At the PET-OMat-S (machine-learned potential) level, a (001) slab of ordered Hf0.5Zr0.5O2 in P21/c (8.0 Å thick) shows a γ_surf of 1.36 J/m^2.
According to PBE+D3(BJ), the point defect Cr_Mo (site 1 of 4) in ordered MoS1.75Se0.25 in Cm (Cr doping level: 25%) (remark: doubtful) has a calculated max. energy gap near EF of 0.361 eV and a calculated E_gap (HOMO-LUMO) of 0.361 eV.